DFT results

The (100) face of Ga(NH3)F3 in Aem2, no. 39 (outermost layer half a plane of F, subsurface H) was studied in r2SCAN+rVV10, where its surface energy equals 0.68 J/m^2.